First-principles data

| Crystal | Space group | System | Functional | Remark | Result |
|---|---|---|---|---|---|
| the reaction Co(tmeda)Cl2* → Co(CH3N(CH2)CH2CH2N(CH3)CH3)Cl2* + H* on Co/Si-terminated CoSi(100) precovered with 2.6 N(CH3)2 per nm² | - | 1.56 nm² cell, tmeda: tetramethylethylenediamine | optB88-vdW//rev-vdW-DF2 | the same calculation in rev-vdW-DF2 missed its lab check on clean surfaces' barriers; the barrier may be far too high, as the path may not begin at the reactant's lowest pose; any barrier to entering the layer is left out | apparent activation barrier, referenced to the gas-phase reactant -0.65 eV |
| reaction AlH(CH3)2* → Al(CH3)2* + H* on Al-terminated γ-TiAl(110) precovered with 7.3 I per nm² | - | A = 1.37 nm² | harmonic transition-state theory on RPBE//rev-vdW-DF2 | the surface itself rearranges; the layer rearranges into a lower form than its reference; an adsorbed state may be short-lived; the layer has a lower arrangement that the search missed; counts from the reactant's rearranged layer; the search may have missed a lower arrangement of the layer; may include a further rebuilding of the surface; the barrier may be too low, as DFT didn't follow the whole path | log10 k_fwd (s⁻¹) at 200 °C 9.0; log10 k_fwd (s⁻¹) at 300 °C 9.6; log10 k_fwd (s⁻¹) at 400 °C 10.0; log10 of the reverse rate constant in s⁻¹ at 300 °C, per site at unit coverages 1.2 |
| w-AlN | - | Li–H complex (Li_Al–H_i), charge 0, spin 1/2, about Cs symmetry, nucleus: N with 3 Al at 1.89 to 1.93 Å and 1 Li at 2.10 Å, with the most spin | HSE06 | - | ¹⁴N Fermi contact hyperfine constant 19.6 MHz; axial part b of the ¹⁴N hyperfine interaction (A∥ = a_iso + 2b) 35.2 MHz; ¹⁴N quadrupole coupling constant e²qQ/h 5.63 MHz; asymmetry parameter of the electric-field-gradient (EFG) tensor 0.05; spin-up minus spin-down electron count in the atom's Voronoi cell 0.752 electrons; s-projected spin magnetization within the atom's PAW sphere 0.017 electrons |
| CHOH* → HCO* + H* over the clean Al-terminated D023-ZrAl3(110) surface | - | - | RPBE//rev-vdW-DF2 | not checked against measurements | Δ_rE for separately adsorbed species -0.43 eV |
| MoF6(ads) on Si-terminated t-MoSi2(112) (I precoverage = 4.8 nm⁻²) | - | A = 1.24 nm² | r2SCAN+rVV10//rev-vdW-DF2 | the same calculation in rev-vdW-DF2 missed its lab check on clean surfaces; the surface itself rearranges; the layer rearranges into a higher form than its reference, and a lower one may exist; a ligand has nearly left the adsorbed molecule | adsorption energy ΔE_ads (exothermic negative) -1.76 eV; adsorption energy relative to that on the clean surface (positive = destabilized) 1.40 eV |
| Se site substituted by CH in free-standing 2D 1T-HfSe2 | - | - | HSE06 | depends on the cell's size; a lower bound, as the guest's own compounds aren't counted; not checked against measurements | zero-charge formation energy under hafnium-rich conditions, with carbon from graphite and hydrogen from H2 gas 0.90 eV; zero-charge formation energy under selenium-rich conditions, with carbon from graphite and hydrogen from H2 gas 3.23 eV |
| baddeleyite (ZrO2) | - | Ga–Ge complex (Ga_Zr–Ge_Zr), charge 0, spin 1/2, about C1 symmetry, nucleus: Ga with 4 O at 1.89 to 1.94 Å, part of the defect, 2.46 Å from the atom with the most spin | DD-PBE0 on HSE06 geometries | a lower, rearranged state exists; the isotropic part lacks core polarization | ⁶⁹Ga isotropic hyperfine coupling -65.0 MHz; axial hyperfine coupling constant b of ⁶⁹Ga (with A∥ = a + 2b) -1.63 MHz |
| TiN(100), initially bare, with N swapped for 3 F at 1.4 nm⁻² | - | recoil ejection of TiF2 from the surface, outward-normal kick to the whole TiF2 group incl. shared ligands, 4 Ti-N and 4 F-Ti bonds to the surface, Ti 1.79 Å below the highest atom, 0.71 nm² cell, 0 K | RPBE on r2SCAN geometries | not checked against measurements | frozen-geometry removal energy E_rem of neutral TiF2 7.50 eV |
| InP | F-43m | titanium on the indium sublattice at the P-core 90° Shockley partial dislocation, Burgers vector 1/6⟨112⟩, line along ⟨110⟩, glide plane (111), core structure: glide set, with the double-period reconstruction, one defect per 16.7 Å of line | HSE06 on r2SCAN geometries | the same calculation in r2SCAN missed its lab check in Si | defect–dislocation interaction energy, attraction counted as positive, Fermi energy 0.55 eV above the valence band edge 0.16 eV; defect–dislocation interaction energy, attraction counted as positive, Fermi energy 1.35 eV above the valence band edge 0.59 eV |
| underdense amorphous InGaZnO4 of density 5.53 g/cm³ | - | In atom (neighbours O at 2.08, 2.11, 2.12, 2.12 and 2.15 Å; nearest metal Zn at 3.05 Å; 4.89 Å from the defect) at an O vacancy holding one H (charge 0; as H on metal; the missing O was bonded to 1 In, 1 Ga and 1 Zn; nearest metals Ga at 1.7 Å, Zn at 2.2 Å, In at 2.6 Å, Zn at 3.1 Å and Zn at 3.5 Å) | LAK on r2SCAN geometries | not checked against measurements; a learned potential made the glass; the isotropic part lacks core polarization; this form is never the stable one in HSE06 | Fermi contact term for ¹¹⁵In 19.9 MHz; weakest principal hyperfine coupling to the indium-115 nucleus 18.7 MHz; principal hyperfine parameter A_ii of ¹¹⁵In (second largest in magnitude) 19.4 MHz; strongest principal hyperfine coupling to the indium-115 nucleus 21.8 MHz |
| HfSiO4 | I41/amd | Al–Ti complex (Al_Si–Ti_Hf), charge +2, spin 3/2, about C1 symmetry, nucleus: Ti with 7 O at 1.93 to 2.30 Å, part of the defect, 4.64 Å from the atom with the most spin | HSE06 | transition-metal guests' couplings missed their lab check; much of the isotropic part may be the PAW potential's error; the orbital term is left out, and may be large | ⁴⁷Ti isotropic hyperfine coupling constant 1.53 MHz |
| rutile GeO2 | P42/mnm | Mo replacing Ge, charge +1, spin 1/2, about D2h symmetry, nucleus: Mo with 6 O at 1.92 to 1.94 Å, part of the defect and with the most spin | DD-PBE0 on HSE06 geometries | not checked against measurements; the sign means little, as η is near 1 | C_Q(⁹⁵Mo) -6.75 MHz |